compound; space group; method; remark; mixing energy relative to VNi6In and NbNi6In in the P4/mmm structure [meV/atom]
tetragonal NbVNi12In2; I4/mmm, #139; WC; doubtful: it includes the strain energy of another functional's geometry; 3.581